First-principles data

HSEsol predicts that monoclinic In6Ga6P9SbAs2 in Pm (remark: doubtful: it includes the strain energy of another functional's geometry) has a mixing energy relative to In2Ga2P3As and In2Ga2P3Sb in the Pmm2 structure of 2.193 meV/atom.